Relaxed structures from a DFT study of the reaction AlH3(N(CH3)3)* → AlH2(N(CH3)3)* + H* on Al-terminated θ-CuAl2(001) precovered with 2.2 hfac per nm²

They can include metastable forms and reference structures, such as a clean host or a free molecule. Learned potentials proposed many of the starting structures, and made any amorphous part.

A slab (Al80C20Cu30F24H4O8), relaxed in rev-vdW-DF2 with the first 60 atoms held:
166
Lattice="13.5152 0 0 0 13.5152 0 0 0 27.5" pbc="T T F"
Al 2.275 0.068 6
Al 5.474 0.428 6
Al 13.447 2.275 6
Al 3.131 2.635 6
Al 7.681 2.771 6
Al 10.88 3.131 6
Al 5.338 4.978 6
Al 8.537 5.338 6
Al 13.087 5.474 6
Al 2.771 5.834 6
Al 10.744 7.681 6
Al 0.428 8.041 6
Al 4.978 8.177 6
Al 8.177 8.537 6
Al 2.635 10.384 6
Al 5.834 10.744 6
Al 10.384 10.88 6
Al 0.068 11.24 6
Al 8.041 13.087 6
Al 11.24 13.447 6
Cu 0 0 7.218
Cu 9.461 1.352 7.218
Cu 5.406 2.703 7.218
Cu 1.352 4.055 7.218
Cu 10.812 5.406 7.218
Cu 6.758 6.758 7.218
Cu 2.703 8.109 7.218
Cu 12.164 9.461 7.218
Cu 8.109 10.812 7.218
Cu 4.055 12.164 7.218
Al 3.987 0.924 8.435
Al 7.186 1.284 8.435
Al 11.736 1.419 8.435
Al 1.419 1.779 8.435
Al 9.393 3.627 8.435
Al 12.591 3.987 8.435
Al 3.627 4.122 8.435
Al 6.826 4.482 8.435
Al 1.284 6.33 8.435
Al 4.482 6.69 8.435
Al 9.033 6.826 8.435
Al 12.232 7.186 8.435
Al 6.69 9.033 8.435
Al 9.889 9.393 8.435
Al 0.924 9.529 8.435
Al 4.122 9.889 8.435
Al 12.096 11.736 8.435
Al 1.779 12.096 8.435
Al 6.33 12.232 8.435
Al 9.529 12.591 8.435
Cu 0 0 9.653
Cu 9.461 1.352 9.653
Cu 5.406 2.703 9.653
Cu 1.352 4.055 9.653
Cu 10.812 5.406 9.653
Cu 6.758 6.758 9.653
Cu 2.703 8.109 9.653
Cu 12.164 9.461 9.653
Cu 8.109 10.812 9.653
Cu 4.055 12.164 9.653
Al 5.321 5.023 10.716
Al 2.807 5.854 10.727
Al 8.261 8.527 10.714
Al 2.286 0.085 10.8
Al 5.504 0.436 10.792
Al 13.404 2.314 10.769
Al 3.118 2.62 10.825
Al 8.547 5.304 10.848
Al 0.426 7.985 10.832
Al 0.129 11.226 10.765
Al 11.189 13.432 10.846
Al 7.682 2.769 10.889
Al 10.835 3.17 10.889
Al 13.082 5.45 10.935
Al 10.821 7.669 10.872
Al 5.002 8.187 10.912
Al 2.714 10.379 10.878
Al 5.849 10.732 10.878
Al 10.373 10.868 10.909
Al 8.05 13.102 10.865
Cu 13.463 0.023 12.108
Cu 5.375 2.759 12.064
Cu 1.401 4.087 12.09
Cu 6.815 6.789 12.103
Cu 8.119 10.861 12.112
Cu 9.449 1.426 12.174
Cu 10.862 5.419 12.186
Cu 2.781 8.153 12.156
Cu 12.167 9.46 12.17
Cu 4.097 12.155 12.162
Al 3.721 4.378 12.926
Al 11.847 1.651 13.027
Al 9.127 7.064 12.994
Al 0.972 9.679 13.007
Al 3.981 0.954 13.111
Al 1.436 1.793 13.092
Al 6.725 4.566 13.053
Al 1.448 6.359 13.066
Al 6.904 9.038 13.121
Al 12.047 11.799 13.058
Al 1.749 12.201 13.093
Al 6.366 12.458 13.147
Al 7.074 1.508 13.323
Al 9.651 3.703 13.449
Al 12.814 4.078 13.444
Al 4.618 6.804 13.389
Al 12.055 7.327 13.443
Al 9.917 9.572 13.429
Al 9.159 12.848 13.379
Al 3.946 10.074 13.452
O 7.955 3.925 14.307
O 0.074 6.595 14.307
O 5.455 9.289 14.298
O 10.601 12.123 14.279
O 7.865 12.604 14.719
O 11.033 7.369 14.937
C 7.521 2.678 15.011
O 10.492 3.179 14.956
C 5.069 8.045 15.031
O 2.975 10.197 14.97
C 13.266 5.353 15.074
C 10.315 10.883 15.067
F 12.695 10.969 15.218
F 5.473 3.897 15.32
F 2.15 5.271 15.264
F 7.446 7.958 15.285
C 9.889 2.339 15.815
C 8.052 11.756 15.775
C 8.572 2.068 15.857
C 6.362 3.039 15.934
C 0.963 5.014 15.938
C 11.167 6.453 15.918
C 6.243 7.688 15.931
C 3.897 8.206 15.921
C 3.008 9.213 15.883
C 9.125 10.967 15.941
F 11.843 1.014 16.008
C 12.131 5.523 15.999
C 11.531 10.767 15.976
F 0.705 8.8 16.181
F 5.718 11.654 16.166
F 5.664 1.931 16.28
F 0.971 3.705 16.274
F 8.922 5.843 16.3
F 6.229 6.383 16.254
H 8.214 1.347 16.591
F 11.631 9.581 16.575
C 10.869 1.66 16.737
H 3.789 7.443 16.694
H 12.08 4.801 16.814
C 1.834 9.245 16.829
H 9.145 10.313 16.816
C 6.931 11.836 16.777
C 10.015 6.426 16.889
F 11.58 11.718 16.932
F 6.729 3.657 17.076
F 1.057 5.724 17.081
F 6.307 8.387 17.082
F 9.628 7.669 17.268
F 1.564 10.498 17.257
F 6.877 13.068 17.354
F 10.295 0.747 17.541
F 11.526 2.552 17.523
F 7.042 10.932 17.761
F 2.002 8.457 17.909
F 10.281 5.717 18.003
